First-principles data

Formula & Space group & Method & Remark & Maximum zone-center phonon frequency (no LO-TO splitting) [cm^-1] \\
\hline
NiWS$_{4}$ & P2/c, #13 & HSE06 & without LO-TO splitting & 437 \\
Ti$_{3}$Al$_{2}$ & R$\bar{3}$m, #166 & r2SCAN & without LO-TO splitting & 340 \\